At the r²SCAN level, a Si dangling bond (backed by two Si and one Ge, a centre of the Pb family) with added H near the interface of SiO2 on Si0.5Ge0.5(001) strained to Si (0.9 Å into the Si0.5Ge0.5 from interface 1) (remark: one site in one model; a lower structure may be missing; the same calculation in HSE06 missed its lab check) shows an energy released on binding a free H atom, with the defect in charge state 0 both before and after of 3.42 eV, an E_bind(H) (relative to the isolated atom, εF at the VBM of Si0.5Ge0.5, positive if exothermic) of 3.42 eV, a H removal energy referenced to the free atom at EF = (Ec + Ev)/2 of Si0.5Ge0.5 (positive if bound) of 3.31 eV and a hydrogen binding energy referenced to the isolated atom in the n-type limit (Fermi energy at the CBM of Si0.5Ge0.5, positive if favorable) of 3.10 eV. According to HISS, F on N's site with added H near the interface of Al2O3 on GaN(0001) (Ga-face GaN(0001)/Al2O3, interface no. 1, 6.2 Å on the GaN side) (remark: one site in one model; its depth differs with its charge; not checked against measurements) has an energy released on binding a free H atom, with the defect in charge state +2 both before and after of -0.17 eV.